* W2P3 (tungsten phosphide) (space group C2/m): PET-OMat-S (machine-learned potential) volume 15.6 Å³ per atom
* Ba2ZrTaO6 (space group Fm-3m): PBEsol volume 14.0 Å³ per atom